Simulation summary

Calculations on an O atom (bonded to 1 In, 1 Ga and 1 Zn at 1.83 to 2.11 Å) (the higher in coupling of 2 such) in low-density a-InGaZnO4 (ρ = 5.53 g/cm³) (quenched sample no. 4, free of defects) with r²SCAN (remark: such values missed their lab check; a learned potential made the glass) yield a ¹⁷O quadrupole coupling constant (C_Q) of 5.36 MHz and an EFG asymmetry parameter η of 0.70.

With rev-vdW-DF2, we obtain for the band of the wag of CH2 bonded to C and Si (one mode per cell) at the reacting site after the step O-H* + Si(nPr)Cl3 → O-Si(nPr)Cl2* + HCl on amorphous SiO2 slab bearing 4.1 OH per square nanometer of surface (supercell cross-section 1.5 nm²) (remark: such values missed their lab check in r2SCAN+rVV10; one small patch, and a learned potential made the glass; the product may have lower forms) a harmonic vibrational wavenumber ν̃ of 1190 cm-1.